Simulation summary

The (100) surface of Mn5ZnGa2 (I4/mmm) (5.6 Å film) was studied in DFT (PBEsol) (remark: doubtful), where its work function φ equals 4.49 eV.

Within r2SCAN+SOC, the (010) face of copper germanium telluride (Cu2GeTe3) (Imm2) (thickness t = 18.8 Å) is found to have a work function φ of 4.65 eV.

The (100) surface of V5Ru2 (C2/m) (9.3 Å film) was studied in HSE06 hybrid DFT, where its work function φ equals 3.97 eV.

Within r2SCAN+rVV10, the (110) face of VFeGa (I4mm) (thickness t = 18.1 Å) is found to have a work function φ of 4.80 eV.